Calculated properties

## perovskite phase of CaZrO3, Pnma symmetry, no applied stress
r2SCAN+rVV10 results
remark: not checked against measurements
⟨Ca–X⟩ bond length: 2.438 Å
shortest Ca–X bond (X = any bonded atom): 2.316 Å
effective coordination number of Ca: 6.3
Δr_max(Ca) from the ideal site: 0.31 Å
⟨Zr–X⟩ bond length: 2.098 Å
shortest Zr–X bond (X = any bonded atom): 2.093 Å

## perovskite CaTiO3 supercell of 8 formula units with 2 O replaced by N and another 1 O removed, space group P1, fully optimized lattice, most stable atomic arrangement found
r2SCAN+rVV10 results
remark: not checked against measurements
⟨Ca–X⟩ bond length: 2.478 Å
shortest Ca–X bond (X = any bonded atom): 2.268 Å
effective coordination number of Ca: 7.4
Δr_max(Ca) from the ideal site: 0.28 Å
⟨Ti–X⟩ bond length: 1.942 Å
shortest Ti–X bond (X = any bonded atom): 1.779 Å